Calculated properties

| compound | symmetry | system | theory | remark | result |
|---|---|---|---|---|---|
| F1 H4 K5 (100) | Immm, orthorhombic | 3.9 Å thick | MGGAC | doubtful | calculated E_g (direct) 3.967 eV |
| Mo7WN8 | C2/m | - | BEEF-vdW | - | electronic DOS in a window of about ±0.4 eV centered on the Fermi energy 0.404 states/eV per atom |
| Ag1 Cr1 Pd2 | P4/mmm, tetragonal | - | PBEsol | - | polycrystalline shear wave velocity 2.596 km/s; θ_D^el 352.1 K |
| Cl1 Te2 Th1 Tl1 | P-1, triclinic | Br at the Cl position, 1/6 substitution | r2SCAN | - | a-axis length 4.527 angstrom; b-axis lattice constant 9.359 angstrom; lattice constant c 9.655 angstrom; average distance from the dopant site to its nearest neighbor 2.785 angstrom; relative change in volume per atom 0.566 % |